We ran r2SCAN+rVV10 on Ti3Mo3Co7 (R3m, #160) ((11-20) plane strained biaxially by +0.75%) and found that its calculated electronic band gap is 0.0 eV.

We ran PBE on ZrCrN2 (P4/mmm) (+2.25% biaxial strain in the (001) plane) and found that its calculated electronic band gap is 0.0 eV.